r2SCAN meta-GGA run on an O vacancy with added Cl near the interface of amorphous HfO2 on amorphous In2O3, 6.5 Å into the amorphous In2O3 from interface 1 (remark: one site in one model; shallow levels aren't counted) finished: stable charge across the gap of amorphous In2O3 = 1 e